Relaxed structures from a DFT study of interstitial Ni at the As core of the Frank partial of vacancy type in GaAs (F-43m)

They can include metastable forms and reference structures, such as a clean host or a free molecule. Learned potentials proposed many of the starting structures, and made any amorphous part.

The defect in the dipole's cell (As308Ga308Ni), relaxed in r2SCAN:
617
Lattice="21.3215 -21.2769 -1.8854 20.0624 21.2769 1.9412 0 0 16.0337" pbc="T T T"
As 23.976 -11.881 0.048
Ga 26.295 -11.045 0.028
As 26.294 -8.586 0.033
Ga 28.535 -7.604 0.008
As 33.065 -7.425 0.037
Ga 7.86 -6.658 0.041
As 28.508 -5.197 0.022
Ga 24.006 -4.547 0.041
As 7.899 -4.196 0.029
Ga 30.551 -3.872 0.036
Ga 10.265 -3.643 -0.042
Ga 3.349 -2.972 0.027
As 24.097 -2.112 0.039
Ga 29.534 -1.693 0.035
Ga 26.358 -1.223 0.022
As 3.49 -0.488 0.038
As 37.709 -0.352 0.048
As 19.107 -18.344 0.09
Ga 21.496 -17.584 0.091
As 21.593 -15.121 0.07
Ga 23.954 -14.346 0.055
Ga 16.95 -14.105 0.076
As 17.004 -11.64 0.069
Ga 19.35 -10.952 0.063
Ga 12.431 -10.412 0.076
As 19.38 -8.501 0.061
As 12.446 -7.959 0.087
Ga 21.702 -7.757 0.052
Ga 14.813 -7.395 0.058
Ga 35.275 -6.245 0.055
As 21.706 -5.312 0.052
As 14.841 -4.963 0.062
Ga 17.186 -4.331 0.066
As 35.278 -3.723 0.051
Ga 37.639 -2.846 0.055
As 17.236 -1.911 0.089
Ga 19.551 -1.175 0.068
Ga 12.66 -0.674 0.096
As 12.601 1.648 0.896
Ga 9.471 7.624 1.845
As 7.406 6.15 1.923
As 14.115 7.7 1.947
As 9.522 10.081 1.889
Ga 11.684 11.369 1.924
Ga 27.486 -14.31 2.018
As 27.484 -11.797 2.036
Ga 29.675 -10.588 2.028
As 29.755 -8.13 2.038
Ga 25.152 -7.77 2.04
Ga 31.889 -6.76 2.047
As 25.15 -5.318 2.042
Ga 27.406 -4.382 2.027
As 31.883 -4.254 2.044
As 4.487 -3.862 2.032
Ga 6.873 -3.216 2.046
Ga 34.053 -2.924 2.049
As 27.722 -1.951 2.03
Ga 22.989 -1.252 2.047
As 7.132 -0.725 2.047
As 34.064 -0.301 2.041
Ga 4.801 0.296 2.022
Ga 31.871 0.994 2.029
As 22.982 1.176 2.044
Ga 25.289 1.952 2.032
As 4.973 2.8 2.005
Ga 7.407 3.528 1.985
As 32.157 3.475 2.021
Ga 34.542 4.03 2.023
As 25.298 4.358 2.022
As 18.533 4.521 2.042
Ga 27.644 4.922 2.019
Ga 20.823 5.299 2.024
As 34.655 6.515 2.012
As 27.726 7.354 2.004
As 20.847 7.738 1.995
Ga 30.105 7.857 2.007
Ga 23.161 8.473 1.997
Ga 16.362 8.605 1.974
As 30.126 10.312 1.998
As 23.186 10.914 1.982
As 16.318 11.045 1.955
Ga 25.526 11.591 1.988
Ga 18.623 11.873 1.967
As 25.557 14.035 1.976
As 18.639 14.327 1.956
Ga 20.978 15.101 1.966
As 21.04 17.559 1.957
As 22.681 -18.412 2.1
Ga 17.939 -17.492 2.092
As 25.136 -15.156 2.06
As 18.069 -15.014 2.079
Ga 20.431 -14.281 2.075
As 20.484 -11.817 2.066
As 13.55 -11.342 2.069
Ga 22.821 -11.05 2.054
Ga 15.902 -10.721 2.072
As 22.843 -8.591 2.053
As 15.923 -8.272 2.073
As 8.957 -7.582 2.053
Ga 18.269 -7.625 2.066
Ga 11.306 -6.978 2.062
As 18.291 -5.188 2.07
As 11.317 -4.498 2.062
Ga 20.605 -4.457 2.059
Ga 13.726 -4.133 2.075
As 20.682 -2.019 2.061
As 13.697 -1.74 2.087
Ga 16.069 -1.078 2.077
Ga 38.95 0.454 2.05
As 16.226 1.318 2.071
Ga 18.5 2.09 2.056
Ga 14.011 5.309 2.181
As 11.584 4.883 2.64
As 12.728 1.51 3.406
As 10.873 6.991 3.72
Ga 12.93 8.35 3.931
As 12.901 10.766 3.934
As 15.152 14.269 3.947
As 17.502 17.604 3.949
As 19.966 20.875 3.946
Ga 26.282 -11.049 4.043
As 26.284 -8.586 4.046
As 12.449 -7.947 4.043
Ga 28.507 -7.569 4.036
As 33.07 -7.445 4.049
As 28.491 -5.173 4.042
Ga 24.01 -4.549 4.049
Ga 30.547 -3.869 4.046
Ga 3.348 -2.97 4.028
Ga 29.532 -1.69 4.017
Ga 26.36 -1.227 4.045
As 3.49 -0.486 4.001
Ga 1.157 0.393 3.995
As 30.531 0.502 4.038
Ga 35.358 0.518 4.036
As 26.392 1.152 4.045
Ga 21.849 2.015 4.046
Ga 15.038 2.118 4.022
As 8.554 2.591 4.04
As 35.618 3.048 4.031
Ga 3.753 3.641 3.986
As 28.735 4.115 4.043
As 21.911 4.449 4.036
Ga 31.123 4.476 4.037
Ga 24.218 5.188 4.042
As 31.213 6.932 4.016
Ga 33.578 7.476 4.019
As 24.273 7.617 4.002
As 17.452 7.785 3.995
Ga 26.613 8.268 3.988
Ga 19.746 8.586 4.003
As 26.642 10.7 3.986
As 19.752 11.033 3.978
Ga 29.017 11.238 3.999
Ga 15.146 11.799 3.958
Ga 22.077 11.789 3.984
As 22.114 14.243 3.973
Ga 24.466 14.948 3.982
Ga 17.471 15.138 3.958
Ga 19.871 18.399 3.957
As 19.107 -18.344 4.1
Ga 21.496 -17.586 4.103
As 21.591 -15.123 4.082
Ga 23.951 -14.348 4.069
Ga 16.949 -14.11 4.081
As 23.967 -11.882 4.061
As 17.005 -11.645 4.074
Ga 19.351 -10.953 4.071
Ga 12.439 -10.4 4.059
As 19.381 -8.503 4.069
Ga 21.704 -7.759 4.059
Ga 14.814 -7.382 4.086
Ga 7.86 -6.658 4.061
Ga 35.275 -6.251 4.062
As 21.709 -5.314 4.06
As 14.838 -4.947 4.097
Ga 17.184 -4.326 4.074
As 7.898 -4.192 4.068
As 35.277 -3.727 4.051
Ga 37.637 -2.847 4.064
As 24.098 -2.115 4.053
As 17.237 -1.906 4.063
Ga 19.551 -1.169 4.054
Ga 12.694 -0.79 4.139
As 37.707 -0.352 4.052
Ga 8.245 0.085 4.138
As 19.548 1.262 4.085
As 15.196 4.51 4.107
Ga 17.453 5.352 4.054
Ga 10.265 -3.663 4.169
Ga 11.006 3.112 4.24
As 10.345 -1.244 4.811
Ga 28.607 1.826 4.799
Ga 9.55 7.375 5.814
As 9.591 9.915 5.842
As 7.362 6.147 5.9
As 14.009 7.538 5.947
Ga 11.683 11.34 5.937
Ga 27.502 -14.316 6.049
As 27.494 -11.806 6.038
Ga 29.712 -10.647 5.967
As 29.77 -8.171 6.011
Ga 31.886 -6.764 6.045
Ga 27.401 -4.369 6.049
As 31.883 -4.254 6.05
As 4.467 -3.859 6.039
As 27.738 -1.942 6.047
As 34.123 -0.332 6.048
Ga 4.664 0.33 6.024
Ga 31.93 0.873 6.039
As 22.935 1.165 6.048
Ga 25.214 1.912 6.038
As 4.952 2.814 5.993
As 32.153 3.411 6.029
Ga 7.377 3.591 6.01
Ga 34.526 4.02 6.033
As 25.34 4.339 6.028
Ga 27.67 5.057 6.025
Ga 20.816 5.29 6.047
As 34.653 6.507 6.025
As 27.712 7.453 6.012
As 20.864 7.732 6.002
Ga 30.109 7.876 6.014
Ga 16.264 8.524 5.988
Ga 23.175 8.477 6.005
As 30.135 10.327 6.006
As 23.191 10.917 5.991
As 16.288 10.987 5.965
Ga 25.535 11.575 5.997
Ga 18.597 11.845 5.978
As 25.561 14.026 5.99
As 18.627 14.307 5.965
Ga 20.969 15.092 5.973
As 21.038 17.554 5.962
As 22.691 -18.409 6.111
Ga 17.935 -17.49 6.1
As 25.145 -15.154 6.074
As 18.066 -15.012 6.088
Ga 20.429 -14.28 6.084
As 20.482 -11.816 6.076
As 13.54 -11.322 6.076
Ga 22.817 -11.048 6.067
Ga 15.901 -10.736 6.079
As 22.841 -8.588 6.064
As 15.926 -8.292 6.077
Ga 25.149 -7.767 6.052
As 8.976 -7.589 6.062
Ga 18.268 -7.629 6.074
Ga 11.36 -7.102 6.075
As 25.148 -5.315 6.055
As 18.287 -5.194 6.076
As 11.409 -4.675 6.081
Ga 20.6 -4.462 6.065
Ga 13.743 -4.018 6.099
Ga 6.834 -3.18 6.062
Ga 34.067 -2.942 6.056
As 20.653 -2.027 6.067
As 13.852 -1.572 6.14
Ga 22.965 -1.262 6.055
Ga 16.199 -1.034 6.086
As 6.921 -0.649 6.079
Ga 38.957 0.452 6.059
As 16.051 1.37 6.129
Ga 18.384 2.108 6.078
As 18.518 4.534 6.077
Ga 13.9 5.086 6.075
As 12.11 3.439 6.37
As 10.378 -1.199 7.338
Ga 28.607 1.828 7.272
As 10.709 6.881 7.847
Ga 12.835 8.216 7.939
As 12.876 10.677 7.938
Ga 26.293 -11.048 8.049
Ga 28.53 -7.601 8.026
As 28.504 -5.195 8.04
As 7.914 -4.184 8.044
Ga 10.276 -3.629 7.982
Ga 3.352 -2.963 8.044
Ga 26.355 -1.221 8.04
Ga 8.33 0.198 7.957
Ga 1.159 0.395 8.031
As 30.529 0.502 8.038
As 26.392 1.157 8.034
As 8.586 2.816 8.036
As 35.617 3.044 8.037
Ga 3.77 3.645 8
As 28.733 4.121 8.013
As 21.926 4.446 8.044
Ga 31.123 4.476 8.018
Ga 24.228 5.188 8.018
As 31.214 6.933 8.017
Ga 33.574 7.49 8.023
As 24.274 7.617 8.015
As 17.456 7.782 7.987
Ga 26.614 8.266 8.034
Ga 19.75 8.584 7.995
As 26.642 10.698 8.012
As 19.753 11.031 7.983
Ga 29.014 11.235 8.01
Ga 15.114 11.765 7.96
Ga 22.077 11.789 7.991
As 22.111 14.243 7.98
As 15.142 14.25 7.953
Ga 24.461 14.949 7.986
Ga 17.463 15.129 7.965
As 17.501 17.6 7.956
Ga 19.875 18.4 7.964
As 19.989 20.877 7.955
As 19.104 -18.344 8.105
Ga 21.491 -17.582 8.107
As 21.592 -15.12 8.089
Ga 23.953 -14.344 8.08
Ga 16.951 -14.106 8.093
As 23.974 -11.88 8.067
As 17.006 -11.641 8.086
Ga 19.351 -10.952 8.081
Ga 12.433 -10.411 8.093
As 26.292 -8.587 8.052
As 19.38 -8.501 8.079
As 12.448 -7.957 8.104
Ga 21.702 -7.758 8.069
Ga 14.815 -7.395 8.075
As 33.067 -7.444 8.05
Ga 7.867 -6.653 8.057
Ga 35.273 -6.255 8.069
As 21.705 -5.311 8.07
As 14.845 -4.963 8.077
Ga 24.005 -4.547 8.058
Ga 17.189 -4.328 8.083
Ga 30.548 -3.871 8.054
As 35.277 -3.73 8.067
Ga 37.636 -2.85 8.071
As 24.095 -2.112 8.056
As 17.238 -1.908 8.107
Ga 29.533 -1.692 8.052
Ga 19.553 -1.174 8.085
Ga 12.698 -0.602 8.107
As 3.494 -0.478 8.053
As 37.705 -0.354 8.063
Ga 35.357 0.516 8.06
As 19.562 1.257 8.053
Ga 21.859 2.013 8.056
Ga 10.726 4.367 8.133
As 15.114 4.523 8.115
Ga 17.39 5.351 8.08
Ga 14.95 2.117 8.228
As 12.596 1.732 8.875
Ga 9.478 7.575 9.81
As 14.1 7.667 9.942
As 9.534 10.037 9.896
Ga 11.684 11.345 9.931
Ga 29.679 -10.601 10.024
As 29.757 -8.141 10.046
Ga 27.403 -4.379 10.045
As 4.502 -3.845 10.045
Ga 6.891 -3.181 10.045
As 27.719 -1.949 10.048
As 7.169 -0.668 10.03
Ga 4.81 0.307 10.033
Ga 31.87 0.994 10.046
Ga 25.291 1.953 10.05
As 4.965 2.809 10.021
As 32.156 3.474 10.037
Ga 7.372 3.591 10.027
Ga 34.541 4.029 10.039
As 25.299 4.358 10.043
Ga 27.645 4.922 10.038
Ga 20.827 5.301 10.044
As 7.371 6.175 9.957
As 34.656 6.514 10.028
As 27.727 7.354 10.022
As 20.852 7.74 10.011
Ga 30.106 7.855 10.024
Ga 23.165 8.477 10.014
Ga 16.346 8.591 9.981
As 30.128 10.31 10.015
As 23.191 10.919 9.999
As 16.311 11.032 9.968
Ga 25.531 11.597 10.005
Ga 18.617 11.868 9.982
As 25.564 14.044 9.993
As 18.638 14.323 9.972
Ga 20.978 15.102 9.982
As 21.043 17.561 9.974
As 22.675 -18.412 10.113
Ga 17.939 -17.492 10.109
As 25.134 -15.158 10.087
As 18.069 -15.014 10.097
Ga 20.432 -14.281 10.095
Ga 27.484 -14.309 10.066
As 20.484 -11.817 10.084
As 27.482 -11.798 10.059
As 13.551 -11.343 10.086
Ga 22.82 -11.05 10.074
Ga 15.903 -10.722 10.089
As 22.842 -8.591 10.071
As 15.924 -8.272 10.089
Ga 25.151 -7.769 10.058
As 8.962 -7.583 10.066
Ga 18.27 -7.624 10.084
Ga 11.31 -6.974 10.078
Ga 31.889 -6.767 10.055
As 25.148 -5.317 10.06
As 18.291 -5.186 10.088
As 11.322 -4.491 10.083
Ga 20.605 -4.456 10.077
As 31.884 -4.26 10.057
Ga 13.729 -4.118 10.082
Ga 34.053 -2.926 10.063
As 20.681 -2.019 10.08
As 13.697 -1.722 10.092
Ga 22.988 -1.251 10.066
Ga 16.073 -1.073 10.099
As 34.063 -0.302 10.057
Ga 38.947 0.454 10.064
As 22.984 1.176 10.062
As 16.247 1.321 10.11
Ga 18.516 2.093 10.078
As 18.538 4.523 10.061
Ga 14.001 5.273 10.136
As 11.577 4.753 10.509
As 12.731 1.495 11.39
As 10.87 6.888 11.675
Ga 12.91 8.297 11.925
As 12.895 10.727 11.941
Ga 28.51 -7.573 12.044
Ga 3.347 -2.971 12.04
Ga 29.533 -1.692 12.036
As 3.485 -0.489 12.004
Ga 1.154 0.393 12.005
Ga 15.021 2.119 12.041
As 8.539 2.583 12.047
As 35.618 3.047 12.048
Ga 3.746 3.639 12.01
As 31.214 6.931 12.034
Ga 33.578 7.475 12.035
As 24.273 7.618 12.019
As 17.449 7.785 12.002
Ga 26.614 8.269 12.004
Ga 19.744 8.587 12.014
As 26.644 10.701 12.002
As 19.753 11.035 11.992
Ga 29.019 11.237 12.014
Ga 15.136 11.782 11.97
Ga 22.079 11.794 12
As 22.121 14.249 11.988
As 15.148 14.258 11.961
Ga 24.475 14.96 11.998
Ga 17.467 15.132 11.973
As 17.5 17.6 11.964
Ga 19.868 18.397 11.971
As 19.962 20.874 11.959
As 19.108 -18.345 12.117
Ga 21.497 -17.588 12.121
As 21.591 -15.124 12.102
Ga 23.952 -14.35 12.094
Ga 16.949 -14.11 12.098
As 23.968 -11.884 12.081
As 17.004 -11.645 12.091
Ga 19.35 -10.953 12.089
Ga 26.282 -11.046 12.062
Ga 12.439 -10.401 12.074
As 26.285 -8.584 12.064
As 19.381 -8.503 12.086
As 12.45 -7.949 12.058
Ga 21.703 -7.759 12.077
Ga 14.813 -7.378 12.099
As 33.071 -7.447 12.057
Ga 7.859 -6.66 12.069
Ga 35.275 -6.251 12.072
As 21.708 -5.313 12.078
As 28.494 -5.176 12.055
As 14.836 -4.942 12.107
Ga 24.009 -4.548 12.067
Ga 17.184 -4.324 12.093
As 7.898 -4.194 12.067
Ga 30.548 -3.87 12.058
As 35.278 -3.727 12.065
Ga 37.637 -2.846 12.078
As 24.098 -2.114 12.071
As 17.234 -1.903 12.087
Ga 19.549 -1.168 12.074
Ga 26.359 -1.228 12.063
As 37.707 -0.351 12.068
As 30.531 0.501 12.056
Ga 35.358 0.518 12.052
As 26.392 1.152 12.063
As 19.555 1.263 12.107
Ga 21.855 2.016 12.066
As 28.736 4.114 12.06
As 21.909 4.45 12.058
As 15.169 4.515 12.101
Ga 31.124 4.475 12.054
Ga 24.217 5.189 12.062
Ga 17.434 5.351 12.061
Ga 10.263 -3.661 12.19
Ga 12.69 -0.791 12.151
Ga 8.241 0.079 12.159
Ga 10.995 3.103 12.198
As 10.34 -1.247 12.838
Ga 28.608 1.825 12.817
Ga 9.552 7.352 13.765
As 9.59 9.908 13.84
As 7.383 6.107 13.933
Ga 11.683 11.337 13.935
Ga 29.712 -10.648 13.973
As 29.772 -8.171 14.021
As 6.877 -0.718 14.05
Ga 4.646 0.313 14.033
As 4.944 2.796 14.004
As 32.154 3.411 14.047
As 25.34 4.339 14.046
Ga 27.67 5.057 14.042
As 34.653 6.506 14.042
As 27.712 7.453 14.029
As 14.019 7.558 13.958
As 20.859 7.731 14.017
Ga 30.108 7.876 14.031
Ga 16.274 8.534 13.996
Ga 23.17 8.475 14.021
As 30.134 10.327 14.023
As 23.189 10.915 14.006
As 16.292 10.996 13.98
Ga 25.533 11.574 14.012
Ga 18.601 11.849 13.992
As 25.56 14.025 14.005
As 18.629 14.31 13.98
Ga 20.97 15.093 13.987
As 21.037 17.554 13.976
As 22.693 -18.412 14.129
Ga 17.937 -17.491 14.118
As 25.159 -15.162 14.091
As 18.065 -15.012 14.106
Ga 20.427 -14.28 14.102
Ga 27.523 -14.322 14.065
As 20.482 -11.816 14.093
As 27.498 -11.811 14.054
As 13.539 -11.322 14.093
Ga 22.817 -11.047 14.083
Ga 15.9 -10.734 14.095
As 22.842 -8.588 14.081
As 15.924 -8.289 14.093
Ga 25.15 -7.765 14.069
As 8.971 -7.589 14.076
Ga 18.267 -7.63 14.091
Ga 11.356 -7.11 14.089
Ga 31.888 -6.763 14.055
As 25.15 -5.313 14.071
As 18.286 -5.195 14.093
As 11.405 -4.686 14.095
Ga 20.6 -4.462 14.083
Ga 27.404 -4.372 14.063
As 31.884 -4.253 14.063
Ga 13.738 -4.026 14.112
As 4.448 -3.88 14.053
Ga 6.813 -3.223 14.06
Ga 34.069 -2.941 14.071
As 20.653 -2.028 14.085
As 27.74 -1.945 14.062
Ga 22.965 -1.262 14.073
Ga 16.187 -1.032 14.11
As 34.125 -0.332 14.065
Ga 38.959 0.452 14.074
Ga 31.931 0.873 14.056
As 22.937 1.165 14.068
As 16.043 1.375 14.143
Ga 25.216 1.912 14.057
Ga 18.38 2.108 14.093
Ga 7.388 3.518 14.058
Ga 34.527 4.02 14.051
As 18.496 4.536 14.092
Ga 13.924 5.107 14.097
Ga 20.8 5.29 14.062
As 13.841 -1.583 14.154
As 12.116 3.463 14.291
Ga 28.609 1.828 15.29
As 10.329 -1.223 15.365
As 10.752 7.176 15.857
Ga 8.194 0.097 15.972
Ga 1.16 0.392 16.049
As 8.526 2.57 16.047
Ni 10.782 2.677 15.984
Ga 3.776 3.633 16.015
As 28.734 4.121 16.029
Ga 31.124 4.477 16.035
Ga 24.223 5.187 16.032
As 31.213 6.934 16.034
Ga 33.574 7.49 16.04
As 24.27 7.616 16.03
As 17.45 7.785 16.004
Ga 12.935 8.338 15.959
Ga 26.61 8.265 16.05
Ga 19.746 8.581 16.011
As 26.638 10.696 16.028
As 12.899 10.76 15.956
As 19.749 11.028 15.999
Ga 29.011 11.235 16.026
Ga 15.142 11.804 15.976
Ga 22.072 11.782 16.007
As 22.103 14.234 15.996
As 15.151 14.276 15.97
Ga 24.45 14.934 16.002
Ga 17.473 15.142 15.981
As 17.506 17.609 15.972
Ga 19.879 18.403 15.98
As 19.992 20.879 15.97
As 30.53 0.501 16.055
Ga 35.359 0.516 16.078
As 26.394 1.156 16.051
As 19.557 1.257 16.069
Ga 21.856 2.012 16.073
As 35.618 3.045 16.055
As 21.919 4.446 16.057
Ga 17.375 5.354 16.102
Ga 14.93 2.14 16.224
As 15.084 4.543 16.164
Ga 11.035 4.853 16.225
